First-principles data

Sr2Pt3AuBi4 [P-4m2, No. 115] by r2SCAN+rVV10 -> electric field gradient (EFG) Vzz at strontium nuclei -0.81 ×10²¹ V/m², EFG asymmetry parameter η at the Sr site 0.19, Sr quadrupolar coupling magnitude 5.98 MHz, Sr NQR frequency ν_NQR (highest line) 0.994 MHz
Ti4Nb5In2 [C2/m, No. 12] by r2SCAN -> electric field gradient (EFG) Vzz at indium nuclei 7.77 ×10²¹ V/m², EFG asymmetry parameter η at the In site 0.42, In quadrupolar coupling magnitude 145 MHz, In NQR frequency ν_NQR (highest line) 23.8 MHz